Calculated properties

DFT-PBEsol run on rutile TiO2 with 2 Al for Ti and 1 O vacancy in 8 formula units, lowest arrangement found, (101) film strained 50% of the way to the lattice of RuO2, space group P1, the ideal rutile cell's axes (remark: not checked against measurements) finished: cell parameter a = 4.561 Å, b-axis lattice constant = 4.508 Å, cell length c = 2.953 Å, V per formula unit = 30.34 Å^3, maximum absolute deviation of the lattice angles α, β, γ from 90° = 1.9 °
DFT-PBEsol run on Zn-Ti co-doped wurtzite GaN with 12.5% Zn and 12.5% Ti on the cation sites, zero pressure, one Ga36Zn6Ti6N48 SQS (remark: not checked against measurements) finished: unit-cell parameter a = 3.207 Å, c-axis length = 5.181 Å
DFT-PBEsol run on Pca2₁ ZrO2 with 6.25% Ce on the cation sites, (001) film, +1% biaxial strain, one Zr30Ce2O64 SQS (remark: not checked against measurements) finished: unit-cell parameter a = 5.326 Å, b lattice parameter = 5.128 Å, c-axis length = 5.065 Å
DFT (LDA) run on layered hexagonal GaN constrained to remain unbuckled with Sc/(total cations) = 33.3% and the dopants filling entire cation rows along the c direction, Ga32Sc16N48 supercell, zero stress finished: unit-cell parameter a = 3.424 Å, c-axis length = 4.488 Å